DFT results

ordered CdSe0.25S0.75 (Pmn21) | r2SCAN | mass density: 4.95 g/cm³ | E_compound − E_competing phases: 2 meV atom⁻¹ | cohesive energy: 2.76 eV atom⁻¹
ZrNiIn (P-62c) | r2SCAN | mass density: 8.30 g/cm³ | E_compound − E_competing phases: 9 meV atom⁻¹ | cohesive energy: 4.72 eV atom⁻¹ | electronic density of states at the Fermi level N(E_F): 0.40 per eV per atom
YRu2O6 (P-31m) | r2SCAN | mass density: 5.78 g/cm³ | E_compound − E_competing phases: 41 meV atom⁻¹ | cohesive energy: 5.64 eV atom⁻¹
Ba3SbBO3 (P63/mmc) | r2SCAN | mass density: 4.96 g/cm³ | E_compound − E_competing phases: -49 meV atom⁻¹ | cohesive energy: 5.46 eV atom⁻¹
Cu2In2Te3S (C2) | r²SCAN+rVV10 | mass density: 5.85 g/cm³ | E_compound − E_competing phases: 20 meV atom⁻¹ | cohesive energy: 3.39 eV atom⁻¹
HfIrZn (Cmcm) | r2SCAN | mass density: 14.43 g/cm³ | E_compound − E_competing phases: -95 meV atom⁻¹ | cohesive energy: 5.81 eV atom⁻¹ | electronic density of states at the Fermi level N(E_F): 0.34 per eV per atom
Y2AuSn (Fm-3m) | r²SCAN+rVV10 | mass density: 8.33 g/cm³ | E_compound − E_competing phases: 128 meV atom⁻¹ | cohesive energy: 4.80 eV atom⁻¹ | electronic density of states at the Fermi level N(E_F): 0.66 per eV per atom
Ti5Re4Al (P4/mmm) | r2SCAN | mass density: 11.03 g/cm³ | E_compound − E_competing phases: 28 meV atom⁻¹ | cohesive energy: 6.20 eV atom⁻¹ | electronic density of states at the Fermi level N(E_F): 0.62 per eV per atom
Na4TiO4 (P-1) | r2SCAN | mass density: 2.70 g/cm³ | E_compound − E_competing phases: -63 meV atom⁻¹ | cohesive energy: 4.57 eV atom⁻¹
La4Pt2Bi (I-42d) | r²SCAN+rVV10 | mass density: 9.16 g/cm³ | E_compound − E_competing phases: 92 meV atom⁻¹ | cohesive energy: 5.55 eV atom⁻¹ | electronic density of states at the Fermi level N(E_F): 1.03 per eV per atom
Ti3NbC (C2/m) | r2SCAN | mass density: 5.53 g/cm³ | E_compound − E_competing phases: 98 meV atom⁻¹ | cohesive energy: 5.97 eV atom⁻¹ | electronic density of states at the Fermi level N(E_F): 0.82 per eV per atom
NaCl-type thorium mononitride | PBEsol | mass density: 12.15 g/cm³ | E_compound − E_competing phases: -124 meV atom⁻¹ | electronic density of states at the Fermi level N(E_F): 0.51 per eV per atom [measured: density = 11.909 g/cm³ (NaCl-type, 298 K, X-ray density)]
CaCuGe2O6 (C2/c) | r²SCAN+U | mass density: 4.79 g/cm³ | E_compound − E_competing phases: 34 meV atom⁻¹
yttrium monoxide (R-3m) | r²SCAN+rVV10 | mass density: 4.86 g/cm³ | E_compound − E_competing phases: 86 meV atom⁻¹ | cohesive energy: 6.78 eV atom⁻¹ | electronic density of states at the Fermi level N(E_F): 0.18 per eV per atom
rubidium calcium chloride (R-3c) | r²SCAN+rVV10 | mass density: 2.60 g/cm³ | E_compound − E_competing phases: 8 meV atom⁻¹ | cohesive energy: 4.03 eV atom⁻¹
Cs2ZrCl4F2 (C2/m) | rev-vdW-DF2 | mass density: 3.38 g/cm³ | E_compound − E_competing phases: 24 meV atom⁻¹